Computed values

At the LAK on r²SCAN geometries level, an O atom (bonded to 1 In, 1 Ga and 1 Zn; 3.48 Å from the defect) at interstitial H (charge +1; as a hydroxyl; nearest metals Zn at 2.4 Å, In at 2.7 Å, Zn at 2.9 Å, Ga at 3.0 Å and Zn at 3.0 Å) in InGaZnO4 quenched into the amorphous state at 3 K ps⁻¹ (remark: such values missed their lab check; a learned potential made the glass; includes a lasting rearrangement of the glass) shows a C_Q(¹⁷O) of 4.85 MHz.
According to r2SCAN, regular Zn-O bonding site near the all-amorphous interface of HfO2 on InGa3Zn2O8 (0.3 Å into the amorphous HfO2 from interface 1, total charge 0, reaction: Zn-O + H2 → Zn-H + H-O) (remark: one path at one site in one model; the bonds that change differ from those named; the end differs between HSE06 and r2SCAN; only H's modes are counted; not checked against measurements) has a zero-point energy correction to the forward activation energy, with hydrogen of -0.045 eV, a ZPE correction to the forward barrier (D) of -0.032 eV, a ΔZPE‡_rev (H) of -0.094 eV, a ΔE_ZPE,rev (D) of -0.066 eV, a ΔZPE of reaction for H of 0.049 eV and a zero-point energy correction to the reaction energy, with deuterium of 0.035 eV.
According to HSE06 at r²SCAN's lattice, the point defect H_i in β-silicon nitride (P6_3/m, No. 176) (Cs-symmetric defect, net charge -1) has an interatomic distance d_H–Si from the defect H, averaged over 2 adjacent Si atoms of 1.593 Å.
According to PBE0-D3(BJ)//ωB97X-D3(BJ), GeH(CF3)⁻ formation by electron attachment to gas-phase GeH2(CF3) with loss of a neutral hydrogen atom (remark: not checked against measurements) has a thermochemical threshold at 0 K of 0.56 eV.
According to rev-vdW-DF2, Mo(NH)F4*-to-Mo(HF)NF3* conversion on Mo/N-terminated beta-Mo2N(001) (remark: this method puts whole depositions too far uphill) has a reaction energy relative to isolated adsorbed species, without coadsorbate interactions of 1.11 eV.
According to optB88-vdW//rev-vdW-DF2, Mo(CH2CHCH2)Cp(CO) adsorbed on Mo(110) (remark: the same calculation in rev-vdW-DF2 missed its lab check; some starts fell apart, so it may be short-lived) has an E_f (vs. Mo(s), CH4(g), H2O(g), H2(g)) of 6.54 eV.
At the harmonic transition-state theory on optB88-vdW//rev-vdW-DF2 level, CH2CHCHO* + O* → CHCHCHO* + OH* on Cu(111) (remark: the same calculation in rev-vdW-DF2 missed its lab check on barriers) shows a base-10 logarithm of the per-site forward rate constant in s⁻¹ at 200 °C and unit coverages of 3.4, a base-10 logarithm of the per-site forward rate constant in s⁻¹ at 300 °C and unit coverages of 5.2, a base-10 logarithm of the per-site forward rate constant in s⁻¹ at 400 °C and unit coverages of 6.4 and a log10 of the reverse rate coefficient in s⁻¹ per surface site at 300 °C, for unit coverages of the reacting species of 4.3.
At the RPBE level, a single Ir atom adsorbed at a close-packed step of Rh(100) shows a ΔE(terrace → step foot) of -0.368 eV.
At the scalar-relativistic PBE0 level, the isolated neutral Sn–Pb diatomic system (lowest potential curve found, separated-atom asymptote set to zero) (remark: not checked against measurements; lacks spin-orbit coupling, which matters here) shows an interaction energy at a separation of 1.2 Å of 145.2 eV, an interaction energy at a separation of 1.3 Å of 93.51 eV, an interaction energy at a separation of 1.4 Å of 60.51 eV, an interaction energy at a separation of 1.5 Å of 39.21 eV, an interaction energy at a separation of 1.6 Å of 25.28 eV and an interaction energy at a separation of 1.8 Å of 9.967 eV.
According to r²SCAN+rVV10, a ferroelectric Pca2_1 HfO2(001) film sandwiched between B-terminated ZrB2(0001) electrodes under short-circuit conditions (8-cation-plane slab, ZrB2 of AlB2 type strained in plane to fit the ferroelectric, abrupt interfaces, no domain walls, P taken relative to the cubic CaF2-type phase, planes counted from the interface where P points into the film) (remark: not checked against measurements) has a mean QTAIM charge of the cations in cation plane 1 of 2.54 e, a mean QTAIM charge of the cations in cation plane 2 of 2.66 e, a mean QTAIM charge of the cations in cation plane 3 of 2.66 e, a mean QTAIM charge of the cations in cation plane 4 of 2.66 e, a mean QTAIM charge of the cations in cation plane 5 of 2.66 e and a mean QTAIM charge of the cations in cation plane 6 of 2.66 e.
According to HISS, an O vacancy holding two H in amorphous In-Ga-Zn oxide (In:Ga:Zn = 2:1:2) (Fermi level at the conduction band minimum, against ½O2 and ½H2) (remark: a learned potential made the glass; not checked against measurements) has a site-to-site standard deviation of the formation energy in charge state +2 of 0.50 eV and a site-to-site standard deviation of the formation energy in charge state 0 of 0.41 eV.
According to ωB97X-D3(BJ), gaseous HfF4(C2H4)⁻ (doublet, anion of: (ethylene)tetrafluorohafnium) has a Hirshfeld spin population on the ethylene ligand of 0.74.
At the r²SCAN-D4/SMD//B3LYP-D4 level, aqueous-phase scission of the silicon–oxygen bond in Si(OH)3-OSiH3 (a molecular model for SiO2) by the OH⁻ ion (1 further explicit water, etchant at 1 mol/L, associative path) (remark: this method missed its lab check; with so few waters the separated reactants lie too high, so the etchant seems too reactive) shows a Δ‡G at 25 °C (greatest increase from the reactants or any preceding local minimum) of 49.4 kJ/mol and a log10 of the per-bond transition state theory rate in s⁻¹ at 25 °C in 1 M etchant of 4.1.
At the rev-vdW-DF2 level, the reaction AlH2(iPr-amd)* → AlH2* + iPr-amd* on Al/Ni-terminated NiAl(110) (iPr-amd: N,N'-diisopropylacetamidinate) (remark: a much lower path may exist; further bonds break past the saddle) shows an Al-N bond length in the transition state (breaking bond) of 3.83 Å, an abs(ν_imag) at the TS, rigid slab of 26 cm⁻¹, a net charge on the adsorbate at the saddle point (Bader partitioning) of -0.77 e and a ΔZPE‡ (forward) of -0.13 eV.
At the ωB97X-D3(BJ) level, gaseous MoCpBr2⁻ (triplet, anion of: dibromo(cyclopentadienyl)molybdenum) shows a zero-point energy EZP of 2.310 eV.
According to PBEsol on r²SCAN geometries, dissolved Na in Ru (ruthenium) (P6_3/mmc, No. 194) (remark: the same calculation in r2SCAN missed its lab check on differences between solutes) has an activation energy for vacancy-mediated diffusion at equilibrium, referenced to the most stable site of 4.84 eV.
At the ωB97M-V//ωB97X-D3(BJ) level, the gas-phase dissociative electron attachment e⁻ + Hdmamp → dmamp + H⁻ (parent molecule: 1-dimethylamino-2-methyl-2-propanol, dmamp: 1-dimethylamino-2-methyl-2-propoxyl radical) (remark: not checked against measurements) shows a thermochemical threshold at 0 K of 3.70 eV.
At the LAK on r²SCAN geometries level, an O atom (bonded to 1 In and 3 Zn; 3.41 Å from the defect) at an O vacancy (charge 0; the missing O was bonded to 1 Ga and 2 Zn; nearest metals Ga at 1.6 Å, Zn at 1.7 Å, Zn at 1.7 Å, Zn at 3.0 Å and Zn at 3.2 Å) in a-InGaZnO (In:Ga:Zn = 5:1:3) (remark: such values missed their lab check; a learned potential made the glass) shows a C_Q(¹⁷O) of -4.37 MHz.
According to HSE06 on r²SCAN geometries, an In atom (bonded to 6 O; 3.62 Å from the defect) at an O vacancy holding one H (charge -1; as H on metal; the missing O was bonded to 3 In and 1 Ga; nearest metals Ga at 1.4 Å, In at 2.0 Å, In at 2.5 Å, In at 3.6 Å and Ga at 3.9 Å) in amorphous In-Ga-Zn oxide (In:Ga:Zn = 3:1:1) (remark: such values missed their lab check, which had only other elements; a learned potential made the glass; metals trap two of the electrons, and in HSE06 such forms are almost never as stable as charge +1) has a ¹¹⁵In quadrupolar coupling constant C_Q of -118 MHz.
At the PBE0-D3(BJ) level, the gas-phase reaction Al(hfac)3 + H2O → Al(OH)(hfac)2 + Hhfac (hfac: hexafluoroacetylacetonato) shows a magnitude of the imaginary vibrational frequency at the first-order saddle point of 482 cm⁻¹, a breaking O-H bond length in the transition state of 1.394 Å, a breaking Al-O bond length in the transition state of 2.244 Å, an internuclear distance of the partially formed O-H bond in the activated complex of 1.096 Å and an internuclear distance of the partially formed Al-O bond in the activated complex of 1.787 Å.
According to rev-vdW-DF2//r²SCAN+rVV10, the reaction Hf* + 4 F* + 3 H(Me2amd)(g) → Hf vacancy + HfF(Me2amd)3(g) + 3 HF(g) (Me2amd = N,N'-dimethylacetamidinate) at a top Hf atom (originally bonded to 6 F) on HfF4 (100) (A = 1.52 nm² per surface cell) (remark: r2SCAN+rVV10 missed its lab check on which materials etch) has an overall reaction energy, normalized per atom removed of 4.01 eV.
According to r²SCAN+rVV10//rev-vdW-DF2, adsorbed SiHF3 on Si–Ti-terminated C54-TiSi2(131) (lattice constants ordered a < b < c) (remark: the same calculation in rev-vdW-DF2 missed its lab check; some starts fell apart, so it may be short-lived) has an adsorption energy E_ads (negative = bound) of -1.36 eV and a formation energy relative to HF(g), SiH4(g) and H2(g) of -5.52 eV.
According to HSE06 on r²SCAN+rVV10 geometries, an unsupported 6-cation-layer HfO2 (001) slab cleaved from the tetragonal P42/nmc phase (indexing cell 3.6 × 3.6 × 5.2 Å, biaxial strain: +3%, adsorbates: none, symmetry: constrained) (remark: not checked against measurements; keeps its phase only while its symmetry is held) has a surface energy σ (mean of both faces, relative to the equally strained crystal) of 1.34 J/m², a relative energy (unstrained monoclinic P21/c bulk taken as zero) of 641.4 meV per cation and an absolute vacuum-level difference between the two surfaces of 0.00 eV.
At the rev-vdW-DF2 level, the reaction CNH2* → NH2* + C* on Co(0001) (remark: not checked against measurements) shows a reaction energy relative to isolated adsorbed species, without coadsorbate interactions of 0.39 eV.